Simulation summary

We ran rev-vdW-DF2 on a single Cu-for-Ti substitution 5.1 Å under the mixed Si–Ti termination of Ti5Si3(0001) and found that its perpendicular height of copper measured from the outermost atoms of the clean surface is -5.12 angstrom, its displacement Δr of Cu from its nominal lattice site is 0.01 angstrom, its nearest-neighbor Cu–Si distance is 2.56 angstrom, its nearest-neighbor Cu–Ti distance is 3.11 angstrom, its q_Bader(Cu) is -0.23 e and its largest shift in a host atom's position is 0.09 angstrom.
When a single Cu-for-Ti substitution 3.1 Å under the mixed Si–Ti termination of TiSi(210) (axes b < c < a) is calculated with rev-vdW-DF2, the perpendicular height of copper measured from the outermost atoms of the clean surface is -2.67 angstrom, the displacement Δr of Cu from its nominal lattice site is 0.48 angstrom, the nearest-neighbor Cu–Si distance is 2.52 angstrom, the nearest-neighbor Cu–Ti distance is 2.70 angstrom, the q_Bader(Cu) is -0.10 e and the largest shift in a host atom's position is 0.21 angstrom.